compound; symmetry; method; result
hexagonal GeSb4Te7; P-3m1; HSE; calculated min. direct gap 0.40 eV
BaCuSc(CN₂)₃; No. 173; r2SCANh; "calculated min. direct gap 3.10 eV; density 3.58 g/cm³; energy above the lowest-energy combination of other phases 75 meV/atom"